Q: What does harmonic phonons in HSE06 (as a correction to r2SCAN's) give for BO₄V (P3₁21) (element: V)?
A: The lowest optical phonon at Γ (negative if imaginary) by HSE06 is 47 cm⁻¹, the highest phonon at Γ without the LO shift by HSE06 is 1165 cm⁻¹, the lowest phonon among the waves that double the cell (negative if imaginary) by HSE06 is 41 cm⁻¹, the most imaginary phonon (negative, or 0 if there is none) by HSE06 is 0 cm⁻¹, the top of the phonon spectrum by HSE06 is 1174 cm⁻¹ and the mean phonon frequency by HSE06 is 541 cm⁻¹.

Q: What does harmonic phonons in HSE06 (as a correction to r2SCAN's) give for N₄SiSnZn₂ (I-4) (element: Sn)?
A: The lowest optical phonon at Γ (negative if imaginary) by HSE06 is 167 cm⁻¹, the highest phonon at Γ without the LO shift by HSE06 is 813 cm⁻¹, the lowest phonon among the waves that double the cell (negative if imaginary) by HSE06 is 109 cm⁻¹, the most imaginary phonon (negative, or 0 if there is none) by HSE06 is 0 cm⁻¹, the top of the phonon spectrum by HSE06 is 891 cm⁻¹ and the mean phonon frequency by HSE06 is 434 cm⁻¹.

Q: What does harmonic phonons in HSE06 (as a correction to r2SCAN's) give for NbO₁₂Pb₂TaTl₂Zr₂ (Pm) (element: Zr)?
A: The lowest optical phonon at Γ (negative if imaginary) by HSE06 is 21 cm⁻¹, the highest phonon at Γ without the LO shift by HSE06 is 851 cm⁻¹, the lowest phonon among the waves that double the cell (negative if imaginary) by HSE06 is 6 cm⁻¹ and the top of the phonon spectrum by HSE06 is 851 cm⁻¹.

Q: What does harmonic phonons in HSE06 (as a correction to r2SCAN's, with PBEsol+U's Born charges) give for AcFeO₃ (Imma) (element: O)?
A: The lowest optical phonon at Γ (negative if imaginary) by HSE06 is 50 cm⁻¹, the highest phonon at Γ without the LO shift by HSE06 is 702 cm⁻¹, the lowest phonon among the waves that double the cell (negative if imaginary) by HSE06 is 14 cm⁻¹, the most imaginary phonon (negative, or 0 if there is none) by HSE06 is 0 cm⁻¹, the top of the phonon spectrum by HSE06 is 702 cm⁻¹ and the mean phonon frequency by HSE06 is 294 cm⁻¹.

Task: estimate the harmonic phonons in HSE06 (with PBEsol+U's Born charges) result for Ba₄FeO₁₂Sb₂Sr (Aea2) (element: Sr).
Answer: lowest optical phonon at Γ (negative if imaginary) by HSE06 -31 cm⁻¹, highest phonon at Γ without the LO shift by HSE06 764 cm⁻¹, lowest phonon among the waves that double the cell (negative if imaginary) by HSE06 37 cm⁻¹, most imaginary phonon (negative, or 0 if there is none) by HSE06 -31 cm⁻¹ and top of the phonon spectrum by HSE06 808 cm⁻¹

Task: estimate the harmonic phonons in HSE06 (as a correction to r2SCAN's) result for B₂HfO₅ (P3₁).
Answer: lowest optical phonon at Γ (negative if imaginary) by HSE06 87 cm⁻¹, highest phonon at Γ without the LO shift by HSE06 1227 cm⁻¹, lowest phonon among the waves that double the cell (negative if imaginary) by HSE06 66 cm⁻¹, most imaginary phonon (negative, or 0 if there is none) by HSE06 0 cm⁻¹, highest phonon by HSE06 1259 cm⁻¹ and mean phonon frequency by HSE06 605 cm⁻¹

Q: What does harmonic phonons in HSE06 (as a correction to r2SCAN's) give for MoRuTeTi (P4/nmm) (element: Te)?
A: The lowest optical phonon at Γ (negative if imaginary) by HSE06 is 106 cm⁻¹, the highest phonon at Γ without the LO shift by HSE06 is 296 cm⁻¹, the lowest phonon among the waves that double the cell (negative if imaginary) by HSE06 is 73 cm⁻¹, the most imaginary phonon (negative, or 0 if there is none) by HSE06 is 0 cm⁻¹, the top of the phonon spectrum by HSE06 is 339 cm⁻¹ and the mean phonon frequency by HSE06 is 189 cm⁻¹.

Task: estimate the HSE06, harmonic result for NiP₄Pt (P2₁/c) (element: Pt).
Answer: lowest optical phonon at Γ (negative if imaginary) by HSE06 127 cm⁻¹, highest phonon at Γ without the LO shift by HSE06 530 cm⁻¹, lowest phonon among the waves that double the cell (negative if imaginary) by HSE06 92 cm⁻¹, most imaginary phonon (negative, or 0 if there is none) by HSE06 0 cm⁻¹, top of the phonon spectrum by HSE06 547 cm⁻¹ and mean phonon frequency by HSE06 314 cm⁻¹

Task: estimate the harmonic phonons in HSE06 (as a correction to r2SCAN's) result for CuO₅Sc₃ (C2/c) (element: Cu).
Answer: lowest optical phonon at Γ (negative if imaginary) by HSE06 90 cm⁻¹, highest phonon at Γ without the LO shift by HSE06 643 cm⁻¹, lowest phonon among the waves that double the cell (negative if imaginary) by HSE06 61 cm⁻¹, most imaginary phonon (negative, or 0 if there is none) by HSE06 0 cm⁻¹, top of the phonon spectrum by HSE06 698 cm⁻¹ and mean phonon frequency by HSE06 352 cm⁻¹

Q: What does harmonic phonons in HSE06 (as a correction to r2SCAN's) give for SrCuTeF (P4/nmm) (element: Te)?
A: The lowest optical phonon at Γ (negative if imaginary) by HSE06 is 38 cm⁻¹, the highest phonon at Γ without the LO shift by HSE06 is 264 cm⁻¹, the lowest phonon among the waves that double the cell (negative if imaginary) by HSE06 is 18 cm⁻¹, the most imaginary phonon (negative, or 0 if there is none) by HSE06 is 0 cm⁻¹, the top of the phonon spectrum by HSE06 is 349 cm⁻¹ and the mean phonon frequency by HSE06 is 136 cm⁻¹.

Q: What does harmonic phonons in HSE06 (as a correction to r2SCAN's) give for SrScO(BO3) (Pnma) (element: Sr)?
A: The lowest optical phonon at Γ (negative if imaginary) by HSE06 is 63 cm⁻¹, the highest phonon at Γ without the LO shift by HSE06 is 1398 cm⁻¹, the lowest phonon among the waves that double the cell (negative if imaginary) by HSE06 is 39 cm⁻¹, the most imaginary phonon (negative, or 0 if there is none) by HSE06 is 0 cm⁻¹, the top of the phonon spectrum by HSE06 is 1398 cm⁻¹ and the mean phonon frequency by HSE06 is 453 cm⁻¹.

Q: What does harmonic phonons in HSE06 (with PBEsol+U's Born charges) give for IrO₆Sr₄ (R-3c) (element: Sr)?
A: The lowest optical phonon at Γ (negative if imaginary) by HSE06 is 79 cm⁻¹, the highest phonon at Γ without the LO shift by HSE06 is 609 cm⁻¹, the lowest phonon among the waves that double the cell (negative if imaginary) by HSE06 is 52 cm⁻¹, the most imaginary phonon (negative, or 0 if there is none) by HSE06 is 0 cm⁻¹, the top of the phonon spectrum by HSE06 is 609 cm⁻¹ and the mean phonon frequency by HSE06 is 276 cm⁻¹.